At the ωB97X-D3(BJ) level, the gas-phase protolysis MoCp2Cl2 + CH3OH → Mo(CH3O)Cp2Cl + HCl shows a reaction entropy change ΔS at 298 K and a pressure of 1 bar of -35.4 J/(mol K) and a zero-point vibrational energy contribution to the heat of reaction of -10.9 kJ/mol.
According to B3LYP-D4/C-PCM with no outer waters, aqueous [Ce(C2H3O2)(OH)(H2O)6]²⁺ (tricapped trigonal prismatic, singlet, ligand bound by 2 carboxyl O; ligand, in any protonation state: acetate) has an O–H bond length of the H with the most positive partial charge of 0.972 Å, a zero-point vibrational energy of 539.4 kJ/mol and a cerium coordination number (CN) of 9.
According to PBEsol ΔSCF on r2SCAN+rVV10 geometries, a C atom (in C2H5O; bonded to 3 H and C) of reacted Si(OEt)4 (split into C6H15O3Si (on Hf and O) and C2H5O (on Hf)) on HfO<sub>2</sub>(001) (monoclinic, clean surface) (adsorbate coverage of 0.95 per nm²) (remark: its lab check passed, but had no case like this; the surface is metastable, as it has a lower form; other products may be lower) has a C 1s core ionization energy (relative to the vacuum level of the surface with no adsorbate, calibrated using one experimental peak) of 290.51 eV.
According to DFT (PBEsol), Mo at the coincidence-site-lattice interface Rh(111)/bcc Ta(110) (one solute per 0.75 nm² of interface, lattice-matched at 6:5 surface cells with a 19.5° twist, mismatch strain of -0.4% and -2.4% taken up by Ta) (remark: the same calculation in r2SCAN missed its lab check; an idealized interface, with no sites tried inside the Ta; the conductor would break within itself first) has a Rice-Wang ΔW<sub>sep</sub> per solute, solute retained on the cleaved Ta surface (< 0 embrittling) of 2.38 eV.
At the r2SCAN on HSE06 geometries level, Y on Sn's site in rutile SnO2 in P42/mnm (charge 0, spin 1/2, about Cs symmetry, nucleus: Sn with 6 O at 2.06 to 2.08 Å, 4.74 Å from the atom with the most spin, mean of 2 alike) shows a spin density integrated over the atom's Voronoi cell of -0.001 electrons.
At the LAK on r2SCAN geometries level, an In atom (neighbours O at 2.09, 2.09, 2.15, 2.20 and 2.24 Å; nearest metal In at 3.26 Å; 4.94 Å from the defect) at an O vacancy holding one H (charge 0; as H on metal; the missing O was bonded to 1 In and 2 Ga; nearest metals Ga at 1.8 Å, Ga at 2.0 Å, In at 2.4 Å, Zn at 3.3 Å and In at 3.6 Å) in non-crystalline In–Ga–Zn oxide with [In]:[Ga]:[Zn] = 1:3:2 (remark: a learned potential made the glass; this form is never the stable one in HSE06) shows an integrated s spin density within the atom's PAW sphere of 0.004 electrons, an atomic p spin population (PAW sphere) of 0.000 electrons and a d contribution to the atomic spin moment inside the PAW sphere of 0.001 electrons.
At the PBEsol ΔSCF on r2SCAN+rVV10 geometries level, an O atom (in C12H27HfO3; bonded to C and Hf; one of 3 alike) of reacted Hf(OtBu)4 (split into C12H27HfO3 (on O) and C4H9O (on Mo)) on O-covered Mo(110) (0.50 ML, threefold sites, 2×1) (adsorbate coverage of 0.55 per nm²) (remark: its lab check passed, but had no case like this; other products may be lower) shows an O 1s core-level binding energy (CLBE, Fermi-level reference, aligned to one measured peak) of 530.96 eV.
According to PBEsol ΔSCF on r2SCAN+rVV10 geometries, a surface W atom (bonded to 10 W, and to 2 C of the adsorbate; 0.1 Å above the adsorbate-free surface's top heavy atom; one of 2 alike) beside the adsorbed product of the step CoCp2 → Co(C5H5)* + C5H5* on bare (110)-oriented tungsten surface (adsorbate coverage of 0.88 per nm²) (remark: its lab check passed, but had no case like this; the product may have lower forms) has a W 4f7/2 core-level binding energy (CLBE, Fermi-level reference, aligned to one measured peak) of 31.26 eV and a W 4f7/2 core-level shift with respect to the substrate line of -0.13 eV.
At the optB88-vdW//rev-vdW-DF2 level, the reaction Ni(Me-amd)2* → Ni(CH3NC(CH3)NCH2)(Me-amd)* + H* on Al/Ni-terminated NiAl(110) precovered with 7.3 CH3 per nm² (1.64 nm² cell, Me-amd: N,N'-dimethylacetamidinate) (remark: the same calculation in rev-vdW-DF2 missed its lab check on clean surfaces' barriers; the barrier may be far too high, as the path may not begin at the reactant's lowest pose; the surface itself rearranges; the layer rearranges into a higher form than its reference, and a lower one may exist) shows a transition-state energy referenced to the vapor-phase reactant of 0.35 eV.
At the rev-vdW-DF2 level, substitutional Ir at the Al site 4.2 Å below the Al/Ru-terminated RuAl(110) surface (remark: this method missed its lab check on pure metals) shows an E<sub>sub</sub> (Ir replacing Al, solid Ir and Al as references) of 2.06 eV.
At the RPBE//r2SCAN+rVV10 level, the removal of one surface atom as GaBr3(g) on (0001)-oriented GaN with NH<sub>2</sub> (θ = 0.75) and NH<sub>3</sub> (θ = 0.25) on separate top Ga atoms, after Br-for-NH<sub>2</sub> substitution at an areal density of 5.7 × 10¹⁴ cm⁻² (in-plane supercell area: 1.05 nm2) (remark: not checked against measurements; a rebuilt layer, which a real surface needn't reach; an upper bound; the polar slab has an unscreened field) shows a lowest removal energy found among the sites, with any ligands supplied by the surface of 2.01 eV.
At the ωB97M-V//ωB97X-D3(BJ) level, the gas-phase dissociation NbF4(NEtMe)⁻ → NbF3(NEtMe) + F⁻ (remark: not checked against measurements) shows a dissociation energy at 0 K of 3.57 eV.
According to RPBE//rev-vdW-DF2, the reaction Ni(EtCp)2* → Ni(EtCp)* + (EtCp)* on Ni/Si-terminated NiSi(010) (axes b < a < c) (remark: may include a sideways shift of the top layer, which this method favours; DFT didn't follow the whole path) has an intrinsic activation energy of the surface step, from the adsorbed reactant of 1.54 eV.
At the RPBE//rev-vdW-DF2 level, the reaction ScCp2Cl* → ScCpCl* + (Cp)* on Al/Sc-terminated Al3Sc(111) precovered with 5.4 C2H5 per nm² (periodic surface cell of 2.03 square nanometres) (remark: the layer rearranges into a higher form than its reference, and a lower one may exist; DFT didn't follow the whole path) shows a transition-state energy referenced to the vapor-phase reactant of 4.18 eV.
According to r2SCAN molecular dynamics, the recoil ejection of GeCl from the surface of HCl/Ge(100) at a coverage of 3.1 HCl per nm² (starting from the clean p(2×2) buckled-dimer surface) (single 6.964 eV recoil event, entire GeCl fragment knocked perpendicularly away from the surface, initially held by 3 Ge–Ge bonds with its Ge atom 2.03 Å lower than the highest atom, lateral cell area 1.28 nm², 0 K) has a F<sub>restoring</sub> on GeCl at t = 161.39 fs of 0.74 eV/Å, a F<sub>restoring</sub> on GeCl at t = 200.99 fs of 0.38 eV/Å and a F<sub>restoring</sub> on GeCl at t = 247.19 fs of 0.20 eV/Å.
According to r2SCAN on r2SCAN+rVV10 geometries, a C atom (bonded to 2 O and C) of intact adsorbed acetic acid on wurtzite ZnO(10-10) face after fluorination to 11.9 F atoms per nm² (adsorbate coverage of 0.75 per nm²) (remark: the surface is metastable, as it has a lower form; less sure, as electrons probably drifted into a level that the hole pulls down) has a C Bader charge (core-hole state, incl. hole charge) of 0.45 e and a core-hole-induced increase in the adsorbate's Bader electron count (overestimates CT) of 0.26.
According to PBEsol ΔSCF on r2SCAN+rVV10 geometries, a Si atom (in C3H9Si; bonded to 3 C, and to 3 Ru of the surface) of the adsorbed product of the step SiMe3(NMe2) → SiMe3* + NMe2* on bare (0001)-oriented ruthenium surface (adsorbate coverage of 0.99 per nm²) (remark: not checked against measurements; the product may have lower forms) has a core-level Si 2p3/2 binding-energy shift (relative to Si bonded to N and 3 C in gaseous SiMe3(NMe2), after adding the adsorbate-free surface's work function) of -0.89 eV.
At the DFT (PBEsol) level, ZrO<sub>2</sub> (polar orthorhombic Pca2₁) doped with Ba on 6.25% of the cation sublattice and charge-balanced by vacancies on 3.12% of O sites ((001) film under -2% biaxial strain, one quasirandom Zr<sub>30</sub>Ba<sub>2</sub>O<sub>62</sub> supercell, lowest of the unconstrained polarization-reversal paths found, 32 f.u. reversed) (remark: not checked against measurements; the path passes a structure below both polar states) shows a transition-state energy for polarization switching, relative to the initial polar state of 10.5 meV per formula unit.
At the HSE06 at r2SCAN's lattice level, the C vacancy paired with B on the Si site in 3C-silicon carbide in F-43m, no. 216 (3C polytype, charge +1, C3v symmetry, local vibrational mode: the only one, mostly of atoms other than the defect's B, 2-fold degenerate, in a phonon gap) (remark: its lab check passed, but had no case like this) shows a ν<sub>harm</sub> of 701 cm^-1.
According to HSE06 hybrid DFT, B at an interstitial site in InAlP<sub>2</sub> in P-4m2, no. 115 (μ<sub>i</sub> = μ<sub>i</sub>(pure element) for every species) (remark: a lower state may be missing; not checked against measurements) has a formation energy with the Fermi level at midgap of 3.68 eV, a favored charge state for the Fermi level at the gap center of 1 e, a formation energy (charge +3, Fermi level at VBM) of 1.66 eV, a formation energy (charge +1, Fermi level at VBM) of 2.55 eV, a formation energy (charge 0, Fermi level at VBM) of 4.04 eV and a formation energy (charge -1, Fermi level at VBM) of 5.70 eV.
According to RPBE on rescaled r2SCAN geometries, vacancy-trapped nitrogen in elemental silver in Fm-3m, no. 225 (remark: not checked against measurements; a site further from the vacancy may bind it more) has a log10 of the vacancy concentration per host atom required to trap 50% of the N at 100 °C of -2.0, a log10 of the vacancy concentration per host atom required to trap 50% of the N at 400 °C of -1.6 and a log10 of the vacancy concentration per host atom required to trap 50% of the N at 800 °C of -1.3.
At the RPBE on rescaled PBEsol geometries level, a freestanding 0.4-nm-thick (111)-oriented thin film of nickel in Fm-3m, no. 225 (at 300 K, for charge transport in the [10-1] direction in a slab of 2 atomic planes) (remark: not checked against measurements) shows a ballistic electrical conductance per unit transverse length of 8.27 G₀/nm, a Sharvin conductance per unit cross section G<sub>Sh</sub>/A of 1.56 ×10¹⁵ S/m², a ballistic conductance per area normalized to the bulk value of 0.896, a σ/σ<sub>bulk</sub> in the constant relaxation time approximation with τ = τ<sub>bulk</sub> of 1.01 and a percentage of ballistic conductance carried by majority-spin electrons of 36 %.
According to HSE06 on r2SCAN geometries, an In atom (bonded to 6 O; 3.48 Å from the defect) at an O vacancy holding one H (charge +1; as H on metal; the missing O was bonded to 4 Zn; nearest metals Zn at 1.9 Å, Zn at 1.9 Å, Zn at 2.4 Å, Zn at 3.1 Å and Zn at 3.2 Å) in amorphous oxide of In and Zn in the atomic ratio 1:2 (remark: such values missed their lab check, which had only other elements; a learned potential made the glass; the sign means little, as η is near 1) has a C_Q (e²qQ/h) of ¹¹⁵In of -199 MHz.
At the ωB97M-V//r2SCAN+rVV10 level, the ligand transfer F* + BCl3 → Cl* + BFCl2, which hands Cl to a top Zr atom (originally bonded to 5 F and 3 O; already with 1 Cl in place of as many F) on m-ZrO<sub>2</sub>(-111) fluorinated to 18.0 F per nm² (in-plane supercell area: 1.33 nm2) (remark: not checked against measurements; a surface atom is also pulled from its site; the product has a lower form; the starting surface has a lower form; the surface is metastable, as it has a lower form) shows a ΔE (separated reactants → separated products) of 0.46 eV and a desorption energy of the gaseous reaction product of 0.54 eV.
At the ωB97M-V/SMD//B3LYP-D4 level, the first transition state in the aqueous cleavage of the Si-O bond of SiF3-OAl(OH)2(H2O) (a cluster model of a silicate of Al) by HF with H3O⁺ (3 further explicit waters, etchant at 1 mol/L, its parts already together, associative path; at this point: Si-F forms) shows a Wiberg bond index of the Si–O bond to the leaving group of 0.88, an intrinsic atomic orbital (IAO) charge on the Si center of 2.05 e, an IAO partial charge of the leaving oxygen atom of -1.06 e and a Wiberg bond order of the Si–F bond being formed of 0.20.
According to TASK, an As dangling bond (backed by two Ga) with O in place of the As near the interface of Al2O3 on As-terminated GaAs(001) (0.7 Å deep in GaAs, interface 1, top As-terminated GaAs(001)/Al<sub>2</sub>O<sub>3</sub> interface) (remark: one site in one model; one charge is only metastable; the defect moves or rebonds away from this site; the carrier is trapped on other atoms nearby; its depth differs with its charge; the same calculation in HSE06 missed its lab check) has an ε(+2/+1) − E<sub>VBM</sub>, GaAs of -1.81 eV.
According to PBEsol on r2SCAN geometries, migration of the Fe interstitial in palladium silicide in P-62m, no. 189 (remark: not checked against measurements; the whole cell distorts, so it may depend on the cell's size) has a migration barrier in all three dimensions of 2.31 eV and a formation energy of the highest transition state for Fe migration, referenced to bulk Fe of 3.44 eV.
At the ωB97M-V/SMD//B3LYP-D4 level, the third transition state in the aqueous cleavage of the Ge-Ge bond of Ge(OH)3-GeH3 (a cluster model of germanium) by OH⁻ with N(CH3)4⁺ (3 further explicit waters, etchant at 1 mol/L, its parts already together, associative path; at this point: H transfer) shows an intrinsic atomic orbital (IAO) charge on the Ge center of 1.73 e and an IAO partial charge of the leaving germanium atom of -0.10 e.
At the r2SCAN meta-GGA level, Ti in place of Al at the NiAl(110) / TaN(0001) (WC-type, Ta-terminated) coincidence interface (solute coverage 1 atom per 1.51 nm², 13:20 coincidence cell, 16.1° rotation, TaN strained 1.5% and -0.6%) (remark: this method missed its lab check; an idealized interface, with no sites tried inside the TaN; the host has moments that may be an artifact; the conductor would break within itself first) shows a solute-induced change in the work of separation per solute atom in the Rice-Wang model, solute on the NiAl side after fracture (negative = embrittling) of -0.06 eV and a change in work of separation per unit area, solute on the NiAl fracture surface of -0.01 J m⁻².
At the PBEsol on r2SCAN geometries level, Be on the Ta site in tantalum disilicide in P6<sub>2</sub>22, no. 180 (chemical-potential range limited by precipitation of the pure elements or by vacancies forming spontaneously, without other compounds as competing phases) (remark: not checked against measurements) shows a dissolution energy of Be from bulk Be (Ta-rich) of 3.44 eV and a dissolution energy of Be from bulk Be (Si-rich) of 1.69 eV.
According to r2SCAN meta-GGA, strontium-doped tetragonal ZrO<sub>2</sub> (space group P42/nmc) with Sr on 6.25% of its cation sites and compensating vacancies on 3.12% of its O sites (coherent with the (001) plane of the polar phase at -2% biaxial strain, in its own most stable orientation, one SQS supercell (Zr<sub>30</sub>Sr<sub>2</sub>O<sub>62</sub>)) (remark: the same calculation in r2SCAN+rVV10 missed its lab check) has a relative energy (polar Pca2_1 film = 0) of -8.9 meV per formula unit.
According to RPBE on r2SCAN geometries, migration of the Ta interstitial in divanadium nitride in P-31m, no. 162 (remark: not checked against measurements; a lower path may be missing) has an in-plane migration barrier, (001) plane of 1.63 eV, an upper limit on the migration energy for diffusion in all three dimensions of 2.57 eV, a formation energy of the highest transition state for Ta migration, referenced to bulk Ta of 7.17 eV and a direct interstitial hopping barrier (no intermediate substitutional configuration) of 2.30 eV.